First-principles data

Task: estimate the PBEsol on r2SCAN geometries result for W-for-Nb substitution in amorphous NbN (averaged over sites) (remark: not checked against measurements; a learned potential made the glass; sites were chosen for an easy hop of the host's atom).
Answer: energy gained on bringing a Nb vacancy from far away to a neighbouring site -0.05 eV

Task: estimate the HSE06 on r2SCAN geometries result for a Zn atom (neighbours O at 1.97, 1.97, 2.03 and 2.09 Å; H at 1.82 Å; nearest metal In at 2.90 Å; 1.82 Å from the defect) at interstitial H (charge 0; as H on metal; nearest metals Zn at 1.8 Å, Zn at 1.8 Å, Zn at 2.9 Å, Zn at 3.1 Å and In at 3.6 Å) in amorphous ternary oxide containing indium and zinc in a mole ratio of 1 to 1 (remark: a learned potential made the glass; this form is never the stable one in HSE06).
Answer: s contribution to the local spin moment in the PAW sphere -0.011 electrons, p-projected spin density integrated over the atomic PAW sphere -0.003 electrons and d contribution to the atomic spin moment inside the PAW sphere 0.050 electrons

Task: estimate the PBEsol + Boltzmann transport result for hR6-CaSi₂ (remark: the same calculation in r2SCAN missed its lab check).
Answer: ρa(295 K), phonon-limited 20.5 micro-ohm cm, phonon-limited electrical resistivity along c at 295 K 27.9 micro-ohm cm and phonon-limited electrical resistivity at 295 K, averaged over directions 22.5 micro-ohm cm

Task: estimate the RPBE//rev-vdW-DF2 result for the reaction IrF5* → IrF4* + F* on Al/Ir-terminated IrAl(110).
Answer: forward activation barrier from the adsorbed reactant 0.32 eV

Task: estimate the PBEsol (partly with r2SCAN force constants) + T-matrix and Boltzmann transport result for C on O's site in α-Al2O3 in R-3c (charge -1, 1 unpaired electron, no free-carrier scattering, averaged over directions) (remark: the same calculation in r2SCAN missed its lab check on dopants that give free carriers; the defect's scattering is probably a little low; leaves out scattering by the defect's spin or reorientation).
Answer: defect concentration nd that lowers κL by 10% at room temperature 1.6e+20 per cm³

Q: What does r2SCAN+rVV10 give for one Ar atom in Si₃N₄ with an amorphous structure (at the diffusion-path bottleneck for a single cell, surrounding ring of 6 Si and 6 N, nearest atom of the undisturbed glass 1.08 Å from the centre, closest gas–glass pair Ar–Si at 2.13 Å) (remark: not checked against measurements; a learned potential made the glass; bonds of the glass change)?
A: The permeation activation energy EP (maximum along the most favorable pathway through the glass, measured from the free gas) is 7.15 eV, the diffusion barrier (highest point on the lowest-barrier path through the glass, relative to the lowest-energy site) is 6.19 eV and the ZPE correction to the activation energy of permeation is 0.04 eV.

Task: estimate the HISS result for the Ni_Al defect in AlN (μ_tot(q = 0) = 3 μB, μ_tot(q = -1) = 2 μB) (remark: such barriers missed their lab check, and real ones can be far lower).
Answer: classical hole-capture energy barrier from the crossing of the configuration-coordinate curves, initial charge -1 1.02 eV and nonradiative hole capture barrier in the Marcus approximation, charge state -1 before capture 0.85 eV

Q: What does ωB97M-V/SMD//B3LYP-D4 give for the first intermediate in the aqueous cleavage of the Si-O bond of Si(CH3)(OH)2-OH (a cluster model of a low-k organosilicate) by HF2⁻ (3 further explicit waters, etchant at 1 mol/L, associative path; at this point: adduct)?
A: The Wiberg bond index (WBI) for the Si-O bond to the departing group is 0.51, the intrinsic atomic orbital (IAO) charge on the Si center is 1.82 e, the net atomic charge of the leaving O from IAO population analysis is -0.84 e and the Wiberg bond index (WBI) for the new Si-F bond is 0.44.